Simulation summary

1. an As vacancy with added Cl near the interface of Al2O3 on As-terminated In0.5Ga0.5As(001), 1.1 Å into the In0.5Ga0.5As from interface 1, the upper As-terminated (001) face of In0.5Ga0.5As against Al2O3: r²SCAN (remark: one site in one model; one charge is only metastable; the glass itself may hold the carrier; includes a wider rearrangement of the stack; its depth differs with its charge; the same calculation in HSE06 missed its lab check) Fermi level position above the In0.5Ga0.5As VBM where the stable charge state changes between +2 and 0 0.42 eV, Fermi level position above the In0.5Ga0.5As VBM where the stable charge state changes between +1 and 0 0.28 eV